TASK on r2SCAN geometries run on GaSb (F-43m) at 6.25% Si occupancy of the Sb site (1.1×10²¹ Si atoms per cm³), periodic impurity array (q = 0), undoped r2SCAN+rVV10 latt. params., w/o SOC (remark: not checked against measurements) finished: rigid-band Fermi energy measured downward from the valence band edge of the dopant-free host at matched hole density = 0.415 eV, density of states at EF with the host bands unperturbed and EF shifted to give the same hole concentration = 4.5e+21 per eV per cm³
r2SCAN+rVV10 run on amorphous SiO2 with 4.1 OH per nm², band of the bend of OH bonded to Si (the lower in wavenumber of 2 such; 2 modes per cell) at the reacting site after the step O-H* + SiMe3(NEt2) → O-SiMe2(NEt2)* + CH4, 1.5 nm² cell (remark: not checked against measurements; one small patch, and a learned potential made the glass; the product may have lower forms) finished: surface-normal component of the infrared intensity per cell = 6.9 km/mol
rev-vdW-DF2//r2SCAN+rVV10 run on CuCl2(001), reaction Cu* + 2 Cl* + 2 HNMe2(g) → Cu vacancy + Cu(NMe2)2(g) + 2 HCl(g) at a top Cu atom (originally bonded to 4 Cl), 1.67 nm² cell (remark: r2SCAN+rVV10 missed its lab check on which materials etch; a lower magnetic state may exist; its electronic state is in doubt) finished: overall reaction energy per removed atom = 3.66 eV
r2SCAN on HSE06 geometries run on ordered Hf0.5Zr0.5O2 [Pc, monoclinic], Mg_Hf-F_O associate, polar orthorhombic phase, Hf and Zr in alternate (001) planes, charge 0, spin 1/2, on the O site with 1 Hf and 2 Zr at a mean 2.11 Å, about C1 symmetry, nucleus: F with 2 Zr at 2.11 to 2.25 Å and 1 Mg at 2.28 Å, part of the defect, 3.03 Å from the atom with the most spin (remark: this charge is never the stable one; in a test radical the isotropic part was over 25% off the all-electron value) finished: a_iso(¹⁹F) = -2.11 MHz, ¹⁹F dipolar hyperfine coupling T (A∥ = A_iso + 2T) = 4.07 MHz
LAK on r2SCAN geometries run on In-Zn-O in the amorphous phase (In:Zn at. ratio 1:3), Zn atom (bonded to 3 O at 1.85 to 1.91 Å), quenched structure 6, no defects (remark: such values missed their lab check; a learned potential made the glass) finished: QCC C_Q for Zn-67 = 55.6 MHz
LAK on r2SCAN geometries run on Ga-Zn-O in the amorphous phase (Ga:Zn at. ratio 1:1), Zn atom (bonded to 5 O at 2.00 to 2.13 Å), quenched structure 5, no defects (remark: such values missed their lab check; a learned potential made the glass) finished: QCC C_Q for Zn-67 = 25.5 MHz
r2SCAN on r2SCAN+rVV10 geometries run on a free-standing (101) film of 6 cation layers cut from anatase (I41/amd) TiO2, 2×1 cell, bare, doped with 1 Mg for Ti and 1 O vacancy per 39 Å² cell, dopants in the outermost cation layer (remark: not checked against measurements) finished: solution energy (taking up rock-salt MgO and giving off rutile TiO2) = 0.729 eV per Mg, ΔE_vac(doped) − ΔE_vac(undoped) with ΔE_vac taken as dopant-side face minus far face = -0.52 eV
rev-vdW-DF2//r2SCAN+rVV10 run on hexafluoroacetylacetone (enol) adsorbed on hydroxylated wurtzite ZnO(0001), with 5.6 bridging OH per nm², not dissociated, surface concentration 0.92E14 cm-2 (remark: not checked against measurements; the slab has an unscreened polarization field; a bond of the surface opens) finished: adsorption energy, defined as E(adsorbate/surface) − E(surface) − E(free adsorbate) = -2.05 eV
DD-PBE0 on HSE06 geometries run on monoclinic ZrO2 [P21/c], Ge on Zr's site next to Mg on Zr's site, charge -1, spin 1/2, about C1 symmetry, nucleus: Zr with 7 O at 2.09 to 2.21 Å, 3.12 Å from the atom with the most spin (remark: this charge is never the stable one; the isotropic part lacks core polarization) finished: anisotropic component (A∥ − A_iso)/2 of the ⁹¹Zr hyperfine tensor = 0.22 MHz
r2SCAN+rVV10 run on short-circuited Rh/o-Hf0.5Zr0.5O2/Rh heterostructure (polar Pca2_1 phase, all layers (111)-oriented), film thickness 10 cation planes, chemically ordered alloy, face-centered cubic rhodium strained in-plane to match the film, atomically sharp interfaces, single-domain state, P measured from cubic fluorite (remark: this method missed its lab check; includes any change in the interface's bonding) finished: n-type Schottky barrier for P away from the electrode relative to P toward it = -0.11 eV, effective screening length λ_eff = -0.014 Å
HSE06 on r2SCAN geometries run on non-crystalline In–Ga–Zn oxide with [In]:[Ga]:[Zn] = 4:1:1, In atom (bonded to 6 O; 3.86 Å from the defect) at an O vacancy holding one H (charge -1; as H on metal; the missing O was bonded to 4 In; nearest metals In at 1.9 Å, In at 1.9 Å, In at 2.2 Å, In at 2.7 Å and In at 3.9 Å) (remark: such values missed their lab check, which had only other elements; a learned potential made the glass; it may ionize in a larger cell; metals trap two of the electrons, and in HSE06 such forms are almost never as stable as charge +1) finished: ¹¹⁵In C_Q = -201 MHz
PBEsol on r2SCAN+rVV10 geometries run on ferroelectric o-phase (Pca21) HfO2 (001) layer between two grounded Ti-terminated TiB2 (0001) contacts, 8 cation layers thick, AlB2-type TiB2 strained to match the film, abrupt interfaces, single domain, polarization referenced to cubic fluorite (remark: the same calculation in r2SCAN+rVV10 missed its lab check; includes any change in the interface's bonding) finished: n-type Schottky barrier for P away from the electrode relative to P toward it = 0.33 eV
DFT-r2SCAN run on In-Ga-O in the amorphous phase (In:Ga at. ratio 1:2), O atom (neighbours Ga at 1.84 Å (which has 4 O), Ga at 1.90 Å (4 O), Ga at 1.93 Å (4 O); 3.87 Å from the defect) at an O vacancy (charge +2; the missing O was bonded to 2 In and 1 Ga; nearest metals Ga at 2.2 Å, In at 2.5 Å, Ga at 2.5 Å, In at 2.9 Å and In at 3.5 Å) (remark: not checked against measurements; a learned potential made the glass; without the cell's charged background, about 0.2 eV higher per unit of positive charge; with the core hole its sign may differ) finished: ΔEB(O 1s, initial state) with respect to the pristine-film O average = 0.41 eV, O 1s binding energy shift without final-state effects, relative to the same atom in the absence of the defect = 0.69 eV
transition-state theory on PBEsol run on single iridium adatom on aluminum (111) subjected to 1.5% in-plane biaxial compression (remark: not checked against measurements; the prefactor is assumed, and may be tenfold off) finished: hopping rate per path in the easiest direction at 25 °C = 4e+08 s⁻¹, hopping rate per path in the easiest direction at 100 °C = 3.5e+09 s⁻¹, hopping rate per path in the easiest direction at 250 °C = 4.4e+10 s⁻¹, hopping rate per path in the easiest direction at 400 °C = 2e+11 s⁻¹
B2GP-PLYP-D3(BJ)//ωB97X-D3(BJ) run on gas-phase dissociative electron attachment e⁻ + VCp(OH) → VCp + OH⁻ (remark: not checked against measurements) finished: thermochemical threshold Eth(0 K) = 3.70 eV
r2SCAN+rVV10 run on a (111) superlattice of perovskite BaTiO3 and BaZrO3, 2 and 2 cation planes in turn, stress-free, space group Cm, pseudocubic axes a ≤ b ≤ c (remark: not checked against measurements) finished: a = 4.088 Å, cell parameter along the b axis = 4.088 Å, lattice parameter c = 4.096 Å, V_cell/Z = 68.45 Å^3, average cation–anion–cation bond angle between linked octahedra = 177.4 degrees, largest absolute difference between a cell angle and 90° = 0.1 degrees